DFT results

CrPSeS₃ in C2/m, no. 12 (temp. 300 K) was studied in r²SCAN+rVV10, where its median velocity of phonons carrying heat along the worst-conducting direction equals 1.5 km s⁻¹ and its median lifetime of heat-carrying phonons along the direction of lowest thermal conductivity equals 45 ps. AgGa5Se8 in P-42m (at 600 K) was studied in r²SCAN+rVV10, where its median velocity of phonons carrying heat along the worst-conducting direction equals 1.5 km s⁻¹ and its median lifetime of heat-carrying phonons along the direction of lowest thermal conductivity equals 36 ps. Within DFT (r2SCAN), brannerite-type CdV₂O₆ (temp. 300 K) is found to have a median group speed of heat-carrying modes in the direction of best heat conduction of 2.5 km s⁻¹ and a median relaxation time τ of the heat carriers in the direction of maximum thermal conductivity of 1.6 ps. Within r²SCAN+rVV10, In₂S₅ in Cc, no. 9 (temp. 300 K) is found to have a median group speed of heat-carrying modes in the direction of best heat conduction of 1.2 km s⁻¹ and a median relaxation time τ of the heat carriers in the direction of maximum thermal conductivity of 2.8 ps.